compound, space group, case, functional, remark, result
tetragonal Hf2MoPd, P4/mmm, -, r2SCAN, -, density of states N(E) averaged over approximately EF ± 0.2 eV 0.619 states/eV per atom; average vF 4.416 10⁵ m/s
monoclinic Ti2VPd8 (001) surface, C2/m, 11.9 Å film, r2SCAN, doubtful: it includes the strain energy of another functional's geometry, surface energy 1.92 J/m2
Ti3Ru, Cmcm, -, SevenNet-0 (machine-learned potential), -, cell volume per atom 16.0 Å^3/atom
Fe2CoPdNi2, -, "(100) film, about 11 Å thick (on the ordered crystal's own axes), with Au for the outermost Ni", PBEsol, -, nearest-neighbor distance averaged over all atoms 2.428 Å; vertical distance between the top and bottom atoms 10.53 Å; dNN between a substituted site and the rest of the film 2.609 Å
rhombohedral Ag2MoBr6, R-3, "atomically thin sheet, 1 layer", PBEsol+DMFT, -, max. long-lived d moment (PM state) 2.231 μ_B; largest instantaneous d-shell moment m_inst 2.646 μ_B
Ir3Pt, P4/mmm, "Fe substituting for Pt, 1 in 8", SevenNet-l3i5 (machine-learned potential), -, substitution energy -0.12 eV
Hf8Ga2C3N3, P-3m1, "neutral Hf vacancy (next to 3 N), 48-atom cell", r2SCAN+SOC, -, density of states N(E) averaged over approximately EF ± 0.4 eV 0.242 states/eV per atom
monoclinic Pd5Se (010) surface, C2/m, 8.7 Å film, r2SCAN+D3(BJ), -, density of states N(E) averaged over approximately EF ± 0.2 eV 0.855 states/eV per atom
trigonal SnGe8Si3, P3m1, "point defect As_Ge (site 1 of 8), 1 in 32", PBEsol, -, substitution energy 0.38 eV
Sc3Zr2N4, R-3m, "(10-11) surface, 5.5 Å film", r2SCAN+SOC, doubtful: it includes the strain energy of another functional's geometry, surface energy 2.56 J/m2
triclinic Se2F, P1, "point defect Cl_Se (site 4 of 4), 12.5% Cl", r2SCAN+D3(BJ), doubtful, calculated largest gap near EF 0.258 eV
cubic PdAgTl2Cl6, Fm-3m, "neutral point defect V_Tl, 40-atom cell", LDA, -, density of states N(E) averaged over approximately EF ± 0.4 eV 0.229 states/eV per atom